Simulation summary

We ran hybrid DFT (HSE06) on Br_S (site 2 of 3) in lithium thiophosphate (Pmn21) (substituted fraction x = 1/16) and found that its lattice constant a is 7.693 Å, its lattice constant b is 6.544 Å, its lattice constant c is 6.404 Å, its mean distance from the doped site to its nearest neighbour is 2.395 Å and its change in volume per atom is 2.435 %. We ran DFT (r2SCAN) on Sb substituting for Cd (site 1 of 2) in CdHgSSe (Pm) (1 in 8) and found that its lattice constant a is 6.890 Å, its lattice constant b is 4.278 Å, its lattice constant c is 7.606 Å, its mean distance from the doped site to its 4 nearest neighbours is 2.725 Å and its change in volume per atom is 2.192 %. We ran DFT (r2SCAN) on Zn substituting for Si in ZrPdSi (Pnma) (12.5% Zn) and found that its lattice constant a is 6.640 Å, its lattice constant b is 3.897 Å, its lattice constant c is 7.650 Å, its mean distance from the doped site to its 9 nearest neighbours is 2.709 Å and its change in volume per atom is 0.491 %. When Te_Sb (site 3 of 4) in GaIn5Sb6 (Pmm2) (substituted fraction x = 1/12) is calculated with DFT (r2SCAN), the lattice constant a is 4.587 Å, the lattice constant b is 13.94 Å, the lattice constant c is 6.502 Å, the mean distance from the doped site to its 4 nearest neighbours is 2.949 Å and the change in volume per atom is 1.598 %. When GaInN2 (P-4m2) is calculated with DFT (r2SCAN), the lattice constant a is 3.342 Å and the lattice constant c is 9.569 Å. We ran DFT (r2SCAN) on Ba_Ca in AuCaNSr (P21/m) (substituted fraction x = 1/8) and found that its lattice constant a is 3.696 Å, its lattice constant b is 5.032 Å, its lattice constant c is 9.699 Å, its mean distance from the doped site to its 4 nearest neighbours is 2.672 Å and its change in volume per atom is 2.085 %. We ran DFT (r2SCAN) on Mg_Sr in tetragonal perovskite strontium hafnate (substituted fraction x = 1/6) and found that its lattice constant a is 5.693 Å, its lattice constant c is 8.258 Å and its change in volume per atom is -2.153 %. We ran DFT-PBEsol on a (11-20) surface slab of AsC2GeZr4 (≈8-Å-thick layer) and found that its lattice constant a is 5.829 Å, its lattice constant b is 13.12 Å, its mean distance to the nearest neighbour is 2.335 Å and its height between the outermost atoms is 7.344 Å. When Al substituting for Zn (8-fold site) in CaCu2Zn9 (P6/mmm) (1 in 27) is calculated with DFT (r2SCAN), the lattice constant a is 8.246 Å, the lattice constant c is 3.151 Å, the mean distance from the doped site to its 8 nearest neighbours is 2.708 Å and the change in volume per atom is 0.448 %. When Hf_Ta (site 4 of 4) in C3Cr2Ta4 (P3m1) (substituted fraction x = 1/16) is calculated with DFT (r2SCAN), the lattice constant a is 3.047 Å, the lattice constant c is 14.05 Å, the mean distance from the doped site to its 3 nearest neighbours is 2.227 Å and the change in volume per atom is 0.599 %. When Au_Fe in full-Heusler Co2FeGa (substituted fraction x = 1/8) is calculated with DFT-PBEsol, the lattice constant a is 5.673 Å, the mean distance from the doped site to its 8 nearest neighbours is 2.523 Å and the change in volume per atom is 1.923 %. When C8Si5Ti3 (R3m) is calculated with hybrid DFT (HSE06), the lattice constant a is 3.147 Å and the lattice constant c is 63.00 Å. We ran DFT (r2SCAN) on a 2D sheet of tin monoxide and found that its lattice constant a is 3.777 Å and its height between the outermost atoms is 2.354 Å. When Li_Ag in Ag3Pt (Pm-3m) (substituted fraction x = 1/24) is calculated with DFT (r2SCAN), the lattice constant a is 4.043 Å, the mean distance from the doped site to its 12 nearest neighbours is 2.833 Å and the change in volume per atom is -0.655 %. When P_Te in H4La2Te (R-3m) (25% P doping) is calculated with DFT (r2SCAN), the lattice constant a is 4.087 Å, the lattice constant c is 23.82 Å, the mean distance from the doped site to its 14 nearest neighbours is 3.301 Å and the change in volume per atom is -2.123 %. We ran DFT (r2SCAN) on Si_Al in Al2CaSe4 (Cccm) (substituted fraction x = 1/12) and found that its lattice constant a is 6.253 Å, its lattice constant b is 10.68 Å, its lattice constant c is 10.68 Å, its mean distance from the doped site to its 4 nearest neighbours is 2.442 Å and its change in volume per atom is 0.169 %. When Sr_K (14-fold site) in K3Sb2 (C2/c) (substituted fraction x = 1/18) is calculated with DFT (r2SCAN), the lattice constant a is 9.165 Å, the lattice constant b is 9.566 Å, the lattice constant c is 9.168 Å, the mean distance from the doped site to its 14 nearest neighbours is 3.965 Å and the change in volume per atom is -1.454 %. When Ru_Ti in β-aluminum titanate (Cmcm) (16.7% Ru doping) is calculated with hybrid DFT (HSE06), the lattice constant a is 3.603 Å, the lattice constant b is 9.352 Å, the lattice constant c is 9.635 Å, the mean distance from the doped site to its 6 nearest neighbours is 1.980 Å and the change in volume per atom is 0.452 %. When Ni_Ag in Ag2GeHgSe2Te2 (C2) (substituted fraction x = 1/8) is calculated with DFT (r2SCAN), the lattice constant a is 13.56 Å, the lattice constant b is 6.167 Å, the lattice constant c is 6.118 Å, the mean distance from the doped site to its 4 nearest neighbours is 2.470 Å and the change in volume per atom is -1.449 %. When GaN5Sc4 (Immm) is calculated with hybrid DFT (HSE06), the lattice constant a is 3.143 Å, the lattice constant b is 4.483 Å, the lattice constant c is 15.63 Å, the density is 4.819 g/cm³, the mean distance to the nearest neighbour is 2.202 Å and the shortest distance between two atoms is 2.172 Å. When Ag2Al2SSe3 (C2) is calculated with DFT (r2SCAN), the lattice constant a is 12.22 Å, the lattice constant b is 5.982 Å and the lattice constant c is 5.873 Å. We ran DFT (r2SCAN) on Sr substituting for La in La2Ag3CuAl4 (C222) (1 in 6) and found that its lattice constant a is 6.260 Å, its lattice constant b is 6.273 Å, its lattice constant c is 10.62 Å, its mean distance from the doped site to its 16 nearest neighbours is 3.448 Å and its change in volume per atom is 0.414 %. When Al4Ga2N5P (P3m1) is calculated with DFT (r2SCAN), the lattice constant a is 3.232 Å and the lattice constant c is 15.98 Å. We ran DFT (r2SCAN) on Mg4YPt5 (P4/mmm) and found that its lattice constant a is 3.348 Å, its lattice constant c is 14.97 Å, its density is 11.49 g/cm³, its mean distance to the nearest neighbour is 2.780 Å and its shortest distance between two atoms is 2.748 Å. We ran DFT (r2SCAN) on ScPdIn5 (P4/mmm) and found that its lattice constant a is 4.642 Å and its lattice constant c is 7.254 Å. When B6Ni3Y2 (Cmmm) is calculated with DFT (r2SCAN), the lattice constant a is 7.703 Å, the lattice constant b is 8.643 Å, the lattice constant c is 3.462 Å, the density is 6.034 g/cm³, the mean distance to the nearest neighbour is 2.035 Å and the shortest distance between two atoms is 1.742 Å. When Zn_Al (site 1 of 5) in Al5As6In2Sb (Cm) (substituted fraction x = 1/10) is calculated with DFT (r2SCAN), the lattice constant a is 18.25 Å, the lattice constant b is 4.093 Å, the lattice constant c is 10.18 Å, the mean distance from the doped site to its 4 nearest neighbours is 2.469 Å and the change in volume per atom is -0.242 %. We ran DFT (r2SCAN) on Hf substituting for Au in purple plague (AuAl2) (Fm-3m) (25% Hf) and found that its lattice constant a is 6.165 Å, its mean distance from the doped site to its 8 nearest neighbours is 2.775 Å and its change in volume per atom is 7.864 %. We ran DFT (r2SCAN) on Cl_S (site 2 of 2) in C3NS4Y8 (R-3m) (substituted fraction x = 1/8) and found that its lattice constant a is 7.378 Å, its lattice constant c is 19.01 Å, its mean distance from the doped site to its 6 nearest neighbours is 2.881 Å and its change in volume per atom is 0.084 %. When Mo_Ta in Al4RuTaTi2 (Pmm2) (substituted fraction x = 1/4) is calculated with DFT (r2SCAN), the lattice constant a is 3.914 Å, the lattice constant b is 3.880 Å, the lattice constant c is 8.157 Å, the mean distance from the doped site to its 12 nearest neighbours is 2.772 Å and the change in volume per atom is -0.636 %. We ran DFT (r2SCAN) on Pt_Cu (site 4 of 4) in Ag3Cu2 (P4mm) (substituted fraction x = 1/16) and found that its lattice constant a is 2.888 Å, its lattice constant c is 18.07 Å, its mean distance from the doped site to its 8 nearest neighbours is 2.568 Å and its change in volume per atom is 0.703 %. We ran DFT (r2SCAN) on Mn_Sc in B2 RuSc (substituted fraction x = 1/16) and found that its lattice constant a is 3.188 Å, its mean distance from the doped site to its 8 nearest neighbours is 2.692 Å and its change in volume per atom is -1.103 %.